formula & space group & system & functional & result \\
\hline
Ba2PbF6(100) surface & No. 71 & 6.4 Å film & HISS & EA 0.61 eV \\
Y8SiAs4S3 & No. 166 & antimony replacing arsenic (site 1 of 2), 1 in 8 & HSE06 & substitution energy 1.14 eV \\